Compound  Symmetry  Functional  Result
copper cadmium indium selenide (CuCd2InSe4)  I-42m  r2SCAN meta-GGA  density 5.60 g/cm³; energy above competing phases 9 meV/atom; cohesive energy 2.97 eV/atom
Sn15Zn16AgAs24N8  P1  r2SCAN meta-GGA  density 5.83 g/cm³; energy above competing phases 123 meV/atom; cohesive energy 2.94 eV/atom; states at Fermi level 0.00 per eV per atom